Calculated properties

When BaMgAg2Zn [Imm2] is calculated with DFT (r2SCAN), the reflectivity (450 nm) is 61 %, the reflectivity (550 nm) is 69 %, the reflectivity (633 nm) is 70 % and the reflectivity (650 nm) is 71 %.
When Bi5S7 [C2/m] is calculated with r2SCAN+rVV10, the reflectivity (450 nm) is 48 %, the reflectivity (550 nm) is 43 %, the reflectivity (633 nm) is 38 % and the reflectivity (650 nm) is 37 %.
We ran DFT (r2SCAN) on Ba2Zn3Al [Cm, no. 8] and found that its reflectivity (450 nm) is 48 %, its reflectivity (550 nm) is 50 %, its reflectivity (633 nm) is 53 % and its reflectivity (650 nm) is 54 %.
We ran DFT (r2SCAN) on Ti2Pd5 [C2/c] and found that its reflectivity (450 nm) is 55 %, its reflectivity (550 nm) is 54 %, its reflectivity (633 nm) is 56 % and its reflectivity (650 nm) is 56 %.
We ran DFT (r2SCAN) on Y3Al2Si4 [C2/m, no. 12] and found that its reflectivity (450 nm) is 53 %, its reflectivity (550 nm) is 61 %, its reflectivity (633 nm) is 63 % and its reflectivity (650 nm) is 63 %.
When NbNi4Zn5 [P4/mmm] is calculated with DFT (r2SCAN), the reflectivity (450 nm) is 48 %, the reflectivity (550 nm) is 53 %, the reflectivity (633 nm) is 59 % and the reflectivity (650 nm) is 61 %.
We ran r2SCAN+rVV10 on AgIrTe4 [P2/m, no. 10] and found that its reflectivity (450 nm) is 47 %, its reflectivity (550 nm) is 50 %, its reflectivity (633 nm) is 53 % and its reflectivity (650 nm) is 54 %.
When La2Ni5C3 [P4/mbm, no. 127] is calculated with DFT (r2SCAN), the reflectivity (450 nm) is 42 %, the reflectivity (550 nm) is 42 %, the reflectivity (633 nm) is 47 % and the reflectivity (650 nm) is 48 %.